DFT results

Compound  Space group  System  Functional  Remark  Result
SnGe3Si10  R3m  In on the Si site (site 7 of 10), 1 in 30  HSE06  -  near-Fermi-level density of states (DOS, window half-width ≈ 0.4 eV) 0.091 states/eV per atom
Hf5In3  P6_3/mcm  W on the Hf site (8-fold site), 1 in 20  PBEsol  -  near-Fermi-level density of states (DOS, window half-width ≈ 0.4 eV) 0.794 states/eV per atom
CoNiAl3  P3m1  -  LDA  -  near-Fermi-level density of states (DOS, window half-width ≈ 0.4 eV) 0.545 states/eV per atom
AgAuTe  C2/m  -  vdW-DF3-opt2  -  near-Fermi-level density of states (DOS, window half-width ≈ 0.4 eV) 0.215 states/eV per atom
PdNF  P-1  neutral F vacancy, 36-atom cell  r2SCAN  doubtful: it relaxed to a cell whose proportions differ from the given one's by over 8%  near-Fermi-level density of states (DOS, window half-width ≈ 0.4 eV) 0.254 states/eV per atom
ScPt6Zn  P4/mmm  Hg on the Zn site, 1 in 4  HSE06  -  near-Fermi-level density of states (DOS, window half-width ≈ 0.4 eV) 0.571 states/eV per atom
La2VRh3As4  C222  -  r2SCAN+rVV10  -  near-Fermi-level density of states (DOS, window half-width ≈ 0.4 eV) 0.460 states/eV per atom; electron spin polarization in an energy window around EF 8.72 %; max. atomic spin moment ms 2.191 μB
ZrWMo2S8  P3m1  Bi substituting for Zr, 1 in 4  GFN1-xTB (tight binding)  doubtful: it relaxed to a cell whose proportions differ from the given one's by over 8%  near-Fermi-level density of states (DOS, window half-width ≈ 0.4 eV) 0.115 states/eV per atom
LaCu3Ni2  P6/mmm  -  r2SCAN  -  near-Fermi-level density of states (DOS, window half-width ≈ 0.4 eV) 0.413 states/eV per atom
Sc5Ga2Sn  Fmmm  neutral vacancy on the Sn sublattice, 32-atom cell  r2SCAN  -  near-Fermi-level density of states (DOS, window half-width ≈ 0.4 eV) 1.018 states/eV per atom
Y3NiIn5  P31m  neutral vacancy on the In sublattice (12-fold site), 27-atom cell  r2SCAN+rVV10  -  near-Fermi-level density of states (DOS, window half-width ≈ 0.4 eV) 0.405 states/eV per atom
ordered Zr0.5Ti0.5Te2  P2/m  Mo on the Zr site, 1 in 4  r2SCAN+SOC  -  near-Fermi-level density of states (DOS, window half-width ≈ 0.4 eV) 0.358 states/eV per atom; M_tot per cell 2.792 μB; max. atomic spin moment ms 2.042 μB; highest atom-resolved orbital moment mL in absolute value 0.019 μB
Mo4Co3  Cmmm  -  r2SCAN+rVV10  -  near-Fermi-level density of states (DOS, window half-width ≈ 0.4 eV) 1.005 states/eV per atom
CuAl2O4  Fd-3m  Fe on the Cu site, 1 in 4  r2SCAN  -  near-Fermi-level density of states (DOS, window half-width ≈ 0.4 eV) 0.275 states/eV per atom; electron spin polarization in an energy window around EF -93.93 %; M_tot per cell 7 μB; max. atomic spin moment ms 3.890 μB
NbW3S4Te4  Pm  -  r2SCAN  -  near-Fermi-level density of states (DOS, window half-width ≈ 0.4 eV) 0.372 states/eV per atom
Ba2Ag3GaAl4  C222  Ca substituting for Ba, 1 in 6  BEEF-vdW  -  near-Fermi-level density of states (DOS, window half-width ≈ 0.4 eV) 0.537 states/eV per atom
Ag2RhCl6  R-3  -  r2SCAN+D3(BJ)  -  near-Fermi-level density of states (DOS, window half-width ≈ 0.4 eV) 0.890 states/eV per atom
Hf3Zr2C3N2  Cm  -  PBEsol  -  near-Fermi-level density of states (DOS, window half-width ≈ 0.4 eV) 0.223 states/eV per atom
ordered Hf2.5Zr0.5C2N  P3m1  P on the C site (site 1 of 4), 1 in 16  r2SCAN+SOC  -  near-Fermi-level density of states (DOS, window half-width ≈ 0.4 eV) 0.176 states/eV per atom
TiRhCu4  F-43m  neutral Ti antisite on the Rh site, 24-atom cell  r2SCAN  -  near-Fermi-level density of states (DOS, window half-width ≈ 0.4 eV) 0.748 states/eV per atom
In2GaTe3  P-3m1  neutral Te antisite on the Ga site, 24-atom cell  optB86b-vdW  doubtful  near-Fermi-level density of states (DOS, window half-width ≈ 0.4 eV) 0.451 states/eV per atom
PtNi5Al6  Pmmm  neutral Ni vacancy (site 3 of 3), 24-atom cell  PBEsol  -  near-Fermi-level density of states (DOS, window half-width ≈ 0.4 eV) 0.401 states/eV per atom
La3Zn8GaIn3  P1  far pair  PBEsol  -  near-Fermi-level density of states (DOS, window half-width ≈ 0.4 eV) 0.428 states/eV per atom
ZrNbN2  P6_3mc  -  r2SCAN+D3(BJ)  -  near-Fermi-level density of states (DOS, window half-width ≈ 0.4 eV) 0.385 states/eV per atom
IrCuAl2  Cmme  Pb on the Ir site, 25% Pb  LAK  -  near-Fermi-level density of states (DOS, window half-width ≈ 0.4 eV) 0.285 states/eV per atom
HfZr5TiN7  Cm  P on the N site (site 2 of 7), 1 in 21  PBEsol  -  near-Fermi-level density of states (DOS, window half-width ≈ 0.4 eV) 0.347 states/eV per atom
Na8Cu5O10  Cm  -  PBEsol  -  near-Fermi-level density of states (DOS, window half-width ≈ 0.4 eV) 0.283 states/eV per atom; electron spin polarization in an energy window around EF 37.63 %; max. atomic spin moment ms 0.371 μB
Mo10Si5P  I422  -  PBEsol  -  near-Fermi-level density of states (DOS, window half-width ≈ 0.4 eV) 0.700 states/eV per atom
Ba2SrIn  P4mm  Ca on the Ba site (12-fold site), 1 in 16  BEEF-vdW  -  near-Fermi-level density of states (DOS, window half-width ≈ 0.4 eV) 1.206 states/eV per atom
Zr3Au  P4/mmm  -  HSE06  -  near-Fermi-level density of states (DOS, window half-width ≈ 0.4 eV) 0.660 states/eV per atom
WCrCo2  P4/mmm  -  PBEsol  -  near-Fermi-level density of states (DOS, window half-width ≈ 0.4 eV) 0.932 states/eV per atom
Ca2NiZn7  P-4m2  -  OFR2  doubtful  near-Fermi-level density of states (DOS, window half-width ≈ 0.4 eV) 0.458 states/eV per atom